| crystal | symmetry | system | functional | remark | heat of solution from its element [eV] |
|---|---|---|---|---|---|
| Ti$_7$TaN$_8$ | Fm$\bar{3}$m | Al as a dilute alloying solute | DFT (r2SCAN) | it replaces Ta; with a chemical potential of -1.56 eV for the replaced atom | -1.61 |
| CaNi$_4$Sn$_2$ | I4/mcm | Cu as a dilute alloying solute | DFT (r2SCAN) | it replaces Ni; with a chemical potential of -0.07 eV for the replaced atom | 0.07 |
| Ba$_2$Ir$_3$O$_9$ | I23 | Ti as a dilute alloying solute | DFT (r2SCAN) | it replaces Ir; with a chemical potential of -0.7 eV for the replaced atom | -7.52 |
| L21 Co$_2$MnAl | - | Cu as a dilute alloying solute | DFT (r2SCAN) | it replaces Co; with a chemical potential of -0.07 eV for the replaced atom | -0.17 |